Q: What does r²SCAN+rVV10 give for a slab model of the orthorhombic Pca21 ZrO$_2$ (110) surface (free-standing, 8 cation layers) (polar axis c, with 1 NH3 taken up on each face per 37 Å² cell) (remark: not checked against measurements; sensitive to the arrangement of H)?
A: The size of the vacuum-level shift from one face to the other is 0.00 eV and the ionization energy shift with respect to the bare film (referenced to the bulk band edge, average of both faces) is 0.01 eV.

Task: estimate the PBEsol on r²SCAN+rVV10 geometries result for an unsupported 6-cation-layer Hf$_{0.5}$Zr$_{0.5}$O$_2$ (010) slab cleaved from the antipolar Pbca phase (indexed on a 10.0 × 5.2 × 5.1 Å cell, Hf and Zr in alternate planes, with 2 H2O taken up on each face per 51 Å² cell) (remark: not checked against measurements; sensitive to the arrangement of H).
Answer: size of the vacuum-level shift from one face to the other 0.23 eV

Task: estimate the r²SCAN on r²SCAN+rVV10 geometries result for a slab model of the monoclinic HfO$_2$ (100) surface (P21/c, free-standing, 6 cation layers) (with 2 HCl taken up on each face per 27 Å² cell) (remark: not checked against measurements; sensitive to the arrangement of H).
Answer: size of the vacuum-level shift from one face to the other 0.00 eV

Task: estimate the r²SCAN on r²SCAN+rVV10 geometries result for a self-standing TiO$_2$(001) film of 6 cationic layers derived from the bulk brookite structure (indexed on a 9.2 × 5.4 × 5.1 Å cell, with 5 HF taken up on each face per 50 Å² cell) (remark: not checked against measurements; some molecules are loosely bound and turn easily; sensitive to the arrangement of H).
Answer: size of the vacuum-level shift from one face to the other 0.00 eV